{"compound": "amorphous SiO2 with 4.1 OH per nm²", "system": "tricarbonyl(trimethylenemethane)ruthenium adsorbed on a full inhibitor layer of (3-aminopropyl)triethoxysilane (bound by APTES + H* → SiC7H18NO2* + C2H6O; 1.4 per nm²), 1.45 nm² cell, gas at 10 Pa", "method": "transition-state theory on ωB97M-V//r2SCAN+rVV10", "remark": "not checked against measurements; one patch of a glass that a learned potential made; the slab has a lower form; with estimated vibrations", "lg θeq for molecular adsorption at 250 °C, with no reactions considered": -8.0}